Simulation summary

| formula | symmetry | theory | remark | result | experimental value |
|---|---|---|---|---|---|
| Pa-3 ZnSe2(110) on F-43m CdSe(110), fit 3 | - | r²SCAN+rVV10 with HSE06 band edges | - | valence band offset (ZnSe2 relative to CdSe) 0.572 eV; conduction band offset (ZnSe2 relative to CdSe) 0.835 eV | - |
| Zn0.1875Cd0.5625Mg0.25Te/CdSe1−xTex (x = 0.4375) heterojunction grown on CdTe(001) | - | HSE06 + spin-orbit coupling | - | conduction band offset (CdSe0.5625Te0.4375 relative to Zn0.1875Cd0.5625Mg0.25Te) -0.668 eV; valence band offset (Zn0.1875Cd0.5625Mg0.25Te relative to CdSe0.5625Te0.4375) 0.0573 eV; theoretical Eg(Zn0.1875Cd0.5625Mg0.25Te) 1.64 eV; theoretical Eg(CdSe0.5625Te0.4375) 1.03 eV | - |
| GaAs/In0.1875Al0.0625Ga0.75As on GaAs(001) | - | HSE06 + spin-orbit coupling | - | conduction band offset (In0.1875Al0.0625Ga0.75As relative to GaAs) -0.135 eV; valence band offset (GaAs relative to In0.1875Al0.0625Ga0.75As) -0.0471 eV; theoretical Eg(GaAs) 1.30 eV; theoretical Eg(In0.1875Al0.0625Ga0.75As) 1.12 eV | - |
| hexagonal BaAg5(11-21)/α-SnWO4(010) | - | r²SCAN+rVV10 | - | closest atomic contact across the interface 2.48 Å; interfacial dipole -0.629 eV | - |
| P21/c LaTaO4(100) on F-43m GaAs(110) | - | r²SCAN+rVV10 with HSE06 band edges | - | valence band offset (LaTaO4 relative to GaAs) -3.95 eV; conduction band offset (LaTaO4 relative to GaAs) -0.259 eV | - |
| C2/m Ni3Sn4(100) on Pnma Ir2Si(001) | - | r²SCAN+rVV10 | - | W_sep 3.55 J m⁻²; closest atomic contact across the interface 2.44 Å; Φ(Ni3Sn4) − Φ(Ir2Si) -0.886 eV | - |
| silver tetracyanoborate | P-43m, No. 215 | r2SCAN | - | bulk modulus B 37 GPa | - |
| Ba3GaO5 | I4/mcm, No. 140 | HSE06 | - | theoretical Eg 0.00 eV | - |
| fcc Al(100)/orthorhombic Hf3AlN(001), fit 2 | - | r²SCAN+rVV10 | - | W_sep 2.89 J m⁻²; closest atomic contact across the interface 2.65 Å; Φ(Al) − Φ(Hf3AlN) 0.266 eV | - |
| Sn in Al at 750 K | - | r2SCAN | - | Gibbs free energy of grain boundary segregation -0.693 eV; ΔE_seg (deepest site) -0.892 eV; lattice volume expansion per solute atom 11.1 Å^3 | - |
| fcc Cu(110) on top of zinc-blende AlSb(110) | - | r²SCAN+rVV10 with HSE06 band edges | this method failed a lab check: a barrier's change between two metals on one substrate | electron Schottky barrier 0.879 eV; hole Schottky barrier 0.675 eV | Cu on AlSb: Schottky barrier for holes 0.44 eV (p-type) |
| cubic FeCo(110)/hexagonal AgCoO2(10-10) | - | r²SCAN+rVV10 | this method failed a lab check: work of separation | W_sep 2.41 J m⁻² | - |
| ZnS(001) covered by RhGe | - | r2SCAN | - | interfacial energy γ 1.33 J m⁻² | - |
| P42/nmc HfO2(100) on R3m InSe(0001), fit 2 | - | r²SCAN+rVV10 | - | W_sep 0.503 J m⁻²; closest atomic contact across the interface 3.00 Å; interfacial dipole 0.321 eV | - |
| P-4m2 InGaAs2(100) [zincblende (110)] on Fd-3m MgRh2O4(110) | - | r²SCAN+rVV10 | - | W_sep 2.15 J m⁻²; closest atomic contact across the interface 1.85 Å; interfacial dipole 0.365 eV | - |
| hexagonal WN(10-12) on top of tetragonal BaWO4(001) | - | r²SCAN+rVV10 with HSE06 band edges | this method failed a lab check: a barrier's change between two metals on one substrate | electron Schottky barrier 1.71 eV; hole Schottky barrier 4.50 eV | - |